First-principles data

| formula | symmetry | system | method | remark | result |
|---|---|---|---|---|---|
| α-cristobalite SiO₂(101) with a single-silanol density of 4.9 nm⁻² | - | band of the O-H stretch of weakly hydrogen-bonded OH bonded to Si (the higher in wavenumber of 2 such; 2 modes per cell) at the reacting site before the step O-H* + Hf(MeCp)2Me(OMe) → O-Hf(MeCp)2(OMe)* + CH4, 1.6 nm² cell | r²SCAN+rVV10 | such values missed their lab check in r2SCAN+rVV10 | intensity-weighted mean harmonic frequency 3773 cm^-1; harmonic frequency ω of the deuterated analog (D for H) 2747 cm^-1 |
| hydroxylated (0001) surface of hexagonal La₂O₃ with 10.0 OH groups per square nanometer | - | gain peak (mostly the O-H stretch of weakly hydrogen-bonded OH bonded to three La) in the infrared difference spectrum (after less before, reacting groups only, field normal to the surface, 20 cm-1 line width) of the step O-H* + O-HfCl3* → (O)2HfCl2* + HCl (earlier: HfCl4 binds at O-H and loses Cl as HCl), 1.2 nm² cell | r²SCAN+rVV10 | such values missed their lab check in r2SCAN+rVV10; one of several forms of this termination; the product may have lower forms | vibrational frequency in the harmonic approximation 3782 cm^-1 |
| amorphous InGaZnO₄ with a surface OH density of 6.9 nm⁻² | - | band of the Ga-O stretch of O bonded to Ga and Zn (mixed with the motion of the slab's own bonds; Zn-O stretch of O bonded to Ga and Zn; one mode per cell) at the reacting site after the step O-H* + O-ZnEt* → (O)2Zn* + C2H6 (earlier: ZnEt2 binds at O-H and loses Et as C2H6), 1.2 nm² cell | r²SCAN+rVV10 | such values missed their lab check in r2SCAN+rVV10; one small patch, and a learned potential made the glass; the product may have lower forms | vibrational frequency in the harmonic approximation 628 cm^-1; harmonic frequency ω of the deuterated analog (D for H) 625 cm^-1 |
| H-saturated Si(100)-2×1 (two H per dimer, one on each Si) | - | band of the bend of SiH bonded to three Si (the lower in wavenumber of 2 such; 7 modes per cell) at the reacting site after the step Si-H* + Ir(acac)3 → Si-Ir(acac)2* + Hacac, 1.2 nm² cell | PBEsol | the product may have lower forms | intensity-weighted mean harmonic frequency 569 cm^-1 |
| zinc blende GaAs | F-43m | Li–Cu defect pair (Liᵢ–Cu_Ga), charge -1, C3v symmetry, local vibrational mode: the 2nd highest of 2, 2-fold degenerate | r2SCAN | - | vibrational frequency in the harmonic approximation 340 cm^-1; harmonic wavenumber for a supercell of 64 lattice sites with single-k-point sampling 348 cm^-1; vibrational frequency in the harmonic approximation with lithium-6 rather than lithium-7 in the defect centre 361 cm^-1 |
| β-Si3N4(0001) with 6.0 NH2 and 6.0 NH per nm² | - | band of the symmetric N-C stretch of CH3 bonded to N (one mode per cell) at the reacting site after the step N-Hf(NH2)(NMe2)2* + NH3 → N-Hf(NH2)2(NMe2)* + HNMe2 (earlier: Hf(NMe2)4 binds at N-H and loses NMe2 as HNMe2, then NH3 replaces the grafted group's NMe2 with NH2, releasing HNMe2), 1.5 nm² cell | PBEsol | such values missed their lab check in r2SCAN+rVV10; another conformer than in r2SCAN+rVV10; the product may have lower forms | vibrational frequency in the harmonic approximation 972 cm^-1 |
| hydroxylated m-HfO₂(-111) with 2.3 terminal and 2.3 bridging OH groups per nm² | - | band of the bend of OH bonded to two Hf (the 3rd highest in wavenumber of 3 such; one mode per cell) at the reacting site before the step O-H* + HfCp2Cl2 → O-Hf(C5H5)2Cl* + HCl, 1.3 nm² cell | r²SCAN+rVV10 | such values missed their lab check in r2SCAN+rVV10; other bonds also changed, which the equation doesn't show; less sure, as it couples to atoms that were held | vibrational frequency in the harmonic approximation 554 cm^-1; harmonic frequency ω of the deuterated analog (D for H) 426 cm^-1 |
| 2H-MoS₂ | P6₃/mmc | Se–C defect pair (Se_S–C_S), 2H polytype, at the measured lattice, charge 0, C3v symmetry, local vibrational mode: the 2nd highest of 3 | PBEsol | - | vibrational frequency in the harmonic approximation 582 cm^-1 |
| wurtzite GaN | P6₃mc | N–Fe defect pair (Nᵢ–Fe_Ga), charge 0, Cs symmetry, local vibrational mode: the highest of 4, mainly a stretch of N-N | RPBE at r²SCAN's lattice | - | vibrational frequency in the harmonic approximation 1267 cm^-1 |
| amorphous Al₂O₃ with a surface OH density of 7.2 nm⁻² | - | band of the bend of OH bonded to three Al (the higher in wavenumber of 2 such; one mode per cell) at the reacting site before the step O-H* + HfCl4 → O-HfCl3* + HCl, 1.1 nm² cell | rev-vdW-DF2 | such values missed their lab check in r2SCAN+rVV10; one small patch, and a learned potential made the glass; other bonds also changed, which the equation doesn't show | vibrational frequency in the harmonic approximation 1375 cm^-1 |
| adsorbate-free Ru(0001) | - | band of the bend of SiH bonded to three Ru (mixed with the antisymmetric stretch of H bonded to Ru and Si; symmetric stretch of H bonded to Ru and Si; the higher in wavenumber of 2 such; one mode per cell) at the reacting site before the step SiH3* → SiH2* + H* (earlier: SiH4 dissociates at its bond to H), 1.0 nm² cell | rev-vdW-DF2 | such values missed their lab check in r2SCAN+rVV10; other bonds also changed, which the equation doesn't show | vibrational frequency in the harmonic approximation 702 cm^-1 |
| H-terminated 4H-SiC(0001) (one H per surface Si atom) | - | gain peak (mostly the rock of CH3 bonded to N; the 2nd highest in wavenumber of 3 such) in the infrared difference spectrum (after less before, reacting groups only, field normal to the surface, 20 cm-1 line width) of the step Si-H* + Hf(NMe2)4 → Si-Hf(NMe2)3* + HNMe2, 1.0 nm² cell | r²SCAN+rVV10 | the product may have lower forms | vibrational frequency in the harmonic approximation 1139 cm^-1 |
| zinc-blende SiGe | F-43m | B on Ge's site next to a vacancy of Si, an ordered alloy, charge +1, C3v symmetry, local vibrational mode: the 3rd highest of 4, in a phonon gap | RPBE at r²SCAN's lattice | its lab check passed, but had no case like this | harmonic wavenumber for a supercell of 64 lattice sites with single-k-point sampling 280 cm^-1 |
| bare Mo(110) | - | band of the wag of CH2 bonded to C and three Mo (one mode per cell) at the reacting site before the step Et* + H* → C2H6 (earlier: C2H6 dissociates at a bond to H), 1.1 nm² cell | PBEsol | such values missed their lab check in r2SCAN+rVV10 | vibrational frequency in the harmonic approximation 1137 cm^-1 |